DFT results

At the DFT-PBEsol level, SnSi2Ge3 [Imm2] (-2% uniaxial strain along [010]) shows a lattice constant a of 4.047 Å, a lattice constant b of 11.88 Å, a lattice constant c of 5.770 Å, a density of 4.704 g/cm³, a mean distance to the nearest neighbour of 2.416 Å and a shortest distance from Sn to its first shell of neighbours of 2.593 Å. According to DFT-HSE06, TiVO4 [I-4m2] (started as F222) has a net magnetic moment of 0.2 μB/atom.